[DFT (PBEsol)] Th3OsIr2Sn3 [P-62m]: phonon-limited electrical resistivity at 300 K in the lowest-resistivity direction = 35.36 uOhm cm, maximum-to-minimum directional resistivity ratio = 2.17, Ziman resistivity ρe-ph at T = 77 K = 11.20 uOhm cm, relative temperature coefficient of the electron-phonon resistivity, d(ln ρ)/dT, at 300 K = 0.35 % per K, τ_Drude(300 K) = 11.9 fs, ħω_p (PBEsol) = 2.73 eV
[DFT (r2SCAN)] Cs2NaLi5S4 [Cm]: volume = 23.4 Å³/atom
[DFT (PBEsol)] ErAg2In [Fm-3m]: fully quasi-harmonic average linear thermal expansivity at 300 K using the PBEsol functional = 18.4 ppm/°C, proportion of the expansion from γ > 0 modes offset by γ < 0 modes at 300 K in PBEsol = 0.0 %
[r²SCAN+rVV10] NaAgO2 [Pnma]: formation enthalpy = -0.77 eV/atom
[DFT (r2SCAN)] CsLiZrSe3 [Cmcm]: volume = 27.7 Å³/atom
[DFT (r2SCAN)] ScSn3 [Cmcm]: volume = 24.7 Å³/atom
[DFT (r2SCAN)] Li2HgSnTe4 [I-4], temperature: 300, carriers: electrons, doping: 19: optical dielectric constant (AMSET input) = 7.5
[DFT (r2SCAN)] MgAuIn [F-43m]: plasma energy (minimum over polarisation directions) = 7.63 eV, solar absorptance of a flat surface = 21 %, −ε1/ε2 at 633 nm = 3.08, reflectivity at 633 nm = 87 %, light transmittance τv of a layer of thickness 10 nm under daylight illumination = 53 %
[r²SCAN+rVV10] K3SbS4 [Cmc21]: D_calc = 2.69 g/cm3, energy relative to competing phases = -42 meV per atom, cohesive energy = 3.31 eV/atom
[DFT (PBEsol)] Li5Pt3Sb3 [I-4m2]: D_calc = 9.05 g/cm3, density of states at the Fermi energy = 0.35 per eV per atom
[DFT (r2SCAN)] RuCu2AlSi [P4mm]: D_calc = 7.68 g/cm3, energy relative to competing phases = 44 meV per atom, cohesive energy = 4.85 eV/atom, density of states at the Fermi energy = 0.21 per eV per atom
[DFT (r2SCAN)] TaSeS [P6_3mc], wavelength: 633, thickness: 200: plasma energy (minimum over polarisation directions) = 0.26 eV, second-highest principal plasma energy divided by the highest = 1, reflectivity at 633 nm = 24 %, −ε1/ε2 at 633 nm = 0.00, CIELAB lightness = 54, color coordinate a* = 5
[PET-MAD, Reuss's bound at 300 K, on a structure that the potential relaxed and DFT didn't] LaTcSi3 [I4mm]: Reuss bulk modulus at 300 K from a machine-learning interatomic potential = 89.5 GPa
[Boltzmann equation in PBEsol] NaRhO2 [P63mc], temperature: 300: average lattice thermal conductivity at 300 K from the Boltzmann transport equation (PBEsol) = 26.16 W/mK
[G0W0 with spin-orbit coupling] TlSeH [P4/nmm]: calculated energy gap = 1.75 eV
[r²SCAN+rVV10] Li6SiO4Cl2 [F-43m]: calculated smallest direct gap = 6.42 eV